Calculated properties

amorphous TiO2 with 4.1 OH per nm², reaction O-H* + MoO2Cl2 → O-MoO2Cl* + HCl, 1.46 nm² cell, gas at 10 Pa; transition-state theory on HSE06-D3(BJ)//r2SCAN+rVV10 (remark: not checked against measurements; one patch of a glass that a learned potential made); Arrhenius activation energy of desorption of the gaseous product (250 °C) 0.37 eV; log10 of the rate constant of desorption of the gaseous product in s⁻¹ (250 °C) 11.6
gaseous (bis(trimethylsilyl)amido)diethylindium (InEt2(hmds)), C atom (bonded to 2 H, C and In; one of 2 alike), isolated molecule; PBEsol ΔSCF on r2SCAN+rVV10 geometries (remark: its lab check passed, but lacked some of these elements); core-level C 1s binding energy (from the vacuum level, calibrated to one measured line) 289.58 eV; core-level C 1s binding-energy shift (relative to C bonded to 4 H in gaseous CH4) -1.26 eV